tetragonal WSi2 (I4/mmm, no. 139), suspended 1.03 nm diameter [001]-oriented nanowire, 48-atom W16Si32 repeat unit / DFT (r2SCAN) / mean change in bond length on relaxing from the ideal cut: -1.1 % / largest distance between nuclei across the wire: 9.6 Å
HfO2, tetragonal, S.G. P42/nmc, pinned to the (011) surface mesh of the polar phase at -3% biaxial strain, own lowest-energy film orientation / DFT (r2SCAN) (remark: not checked against measurements; the tetragonal cell is distorted, and is tetragonal only on average) / calculated band gap: 5.16 eV
ZnSe, interstitial Co atom / hybrid DFT (HSE06) (remark: a lower state may be missing; less sure for a partly filled d or f shell; the host's gap may be too narrow; this method missed its lab check) / transition level above valence band (+2/+1): 0.49 eV / transition level below conduction band (+2/+1): 1.93 eV
Cu (Fm-3m), r2SCAN structure / r2SCAN + Boltzmann transport with a constant mean free path (remark: this method missed its lab check) / ordinary weak-field Hall coefficient at 295 K (negative if electron-like): -0.357 ×10⁻¹⁰ m³/C
substitutional N on a threefold-coordinated C site with three Si neighbors near the 4H-SiC/SiO2 interface (polar faces), depth 1.0 Å in the 4H-SiC, SiO2 on C-face (000-1), interface 2 / DFT (r2SCAN) (remark: one site in one model; shallow levels aren't counted) / stable charge across the gap of 4H-SiC: 0.00 e
silylation channel of the gas-phase SiCl4 + SiH2Cl2 reaction leading to SiHCl2SiCl3 + HCl / transition-state theory with Eckart tunneling on ωB97M-V//ωB97X-D3(BJ) (remark: not checked against measurements) / log10 of the rate constant in cm³ molecule⁻¹ s⁻¹ (100 °C, high-pressure limit): -53.8 / log10 of the rate constant in cm³ molecule⁻¹ s⁻¹ (200 °C, high-pressure limit): -45.4 / log10 of the rate constant in cm³ molecule⁻¹ s⁻¹ (300 °C, high-pressure limit): -39.9 / log10 of the rate constant in cm³ molecule⁻¹ s⁻¹ (400 °C, high-pressure limit): -36.0
polar orthorhombic (Pca21) Hf0.5Zr0.5O2 with Y on 12.5% of the cation sites and Nb on 12.5% of the cation sites, stress-free, one quasi-random Hf12Zr12Y4Nb4O64 cell, single domain, axis 1 the long one and 3 along the polarization as counted from fluorite / DFT (PBEsol) (remark: not checked against measurements) / elastic constant C11: 332 GPa / elastic constant C22: 363 GPa / elastic constant C33: 349 GPa / elastic constant C23: 120 GPa / elastic constant C13: 100 GPa / elastic constant C12: 131 GPa
Sr + Ta system (two neutral atoms in free space), lowest state found, referenced to the free atoms / scalar-relativistic ωB97M-V (remark: not checked against measurements; lacks spin-orbit coupling, which matters here) / interaction energy (1.8 Å apart): 8.352 eV / interaction energy (2 Å apart): 3.899 eV / interaction energy (2.2 Å apart): 1.937 eV / interaction energy (2.4 Å apart): 0.976 eV / interaction energy (2.6 Å apart): 0.269 eV